Simulation summary

According to transition-state theory on optB88-vdW//r2SCAN+rVV10, the reaction MoOCl4 → MoCl4* + O* on clean Mo(110) surface (1.12 nm² supercell, gas pressure 10 Pa) (remark: r2SCAN+rVV10 missed its lab check on sticking probabilities; a higher saddle may lie on the way; a lower, reacted state exists; a structure isn't fully relaxed; an unconfirmed saddle; with estimated vibrations) has a log10 of the net rate per site in s⁻¹ at 150 °C, for this reaction in the absence of competing ones of 4.2, a log10 of the net rate per site in s⁻¹ at 250 °C, for this reaction in the absence of competing ones of 4.2, a log10 of the net rate per site in s⁻¹ at 350 °C, for this reaction in the absence of competing ones of 4.1 and a log10 of the net rate per site in s⁻¹ at 450 °C, for this reaction in the absence of competing ones of 4.1.

According to transition-state theory on optB88-vdW//r2SCAN+rVV10, the reaction RuCp2 → Ru(C5H5)* + C5H5* (RuCp2 = bis(cyclopentadienyl)ruthenium) on bare TiN(100) surface (1.16 nm² supercell, gas pressure 10 Pa) (remark: r2SCAN+rVV10 missed its lab check on sticking probabilities; a structure isn't fully relaxed; with estimated vibrations) has a log10 of the net rate per site in s⁻¹ at 150 °C, for this reaction in the absence of competing ones of -15.3, a log10 of the net rate per site in s⁻¹ at 250 °C, for this reaction in the absence of competing ones of -12.3, a log10 of the net rate per site in s⁻¹ at 350 °C, for this reaction in the absence of competing ones of -10.2 and a log10 of the net rate per site in s⁻¹ at 450 °C, for this reaction in the absence of competing ones of -8.7.

At the transition-state theory on r2SCAN+rVV10 level, the reaction N-H* + Mo(NtBu)2(NMe2)2 → N-Mo(NtBu)2(NMe2)* + HNMe2 (Mo(NtBu)2(NMe2)2 = bis(tert-butylimido)bis(dimethylamido)molybdenum) at a full inhibitor layer of acetylacetone (enol) (bound by Hacac + NH2* → C5H7O2* + NH3; 3.4 per nm²), less one molecule per cell, on amorphous Si3N4 with 4.3 NH2 and 4.3 NH per nm² (1.16 nm² cell, gas at 10 Pa) (remark: not checked against measurements; crowded by its periodic images; from a constrained structure, not a true saddle; its edge-sharing tetrahedra may be unusually reactive; one patch of a glass that a learned potential made; the slab has a lower form; with estimated vibrations) shows a log10 of the net rate per site in s⁻¹ at 150 °C, for this reaction in the absence of competing ones of -33.5, a log10 of the net rate per site in s⁻¹ at 250 °C, for this reaction in the absence of competing ones of -28.1 and a log10 of the net rate per site in s⁻¹ at 350 °C, for this reaction in the absence of competing ones of -24.4.

According to transition-state theory on r2SCAN+rVV10, the reaction O-H* + HfCp(NMe2)3 → O-Hf(C5H5)(NMe2)2* + HNMe2 (HfCp(NMe2)3 = (cyclopentadienyl)tris(dimethylamido)hafnium) at a full inhibitor layer of acetylacetone (enol) (bound by Hacac + OH* → C5H7O2* + H2O; 3.3 per nm²), less one molecule per cell, on amorphous HfO2 with 6.7 OH/nm² (1.19 nm² supercell, gas pressure 10 Pa) (remark: not checked against measurements; a surface atom is drawn up, over an unknown barrier; an unconfirmed saddle; one patch of a glass that a learned potential made; with estimated vibrations) has a log10 of the net rate per site in s⁻¹ at 150 °C, for this reaction in the absence of competing ones of -14.7, a log10 of the net rate per site in s⁻¹ at 250 °C, for this reaction in the absence of competing ones of -12.8 and a log10 of the net rate per site in s⁻¹ at 350 °C, for this reaction in the absence of competing ones of -11.5.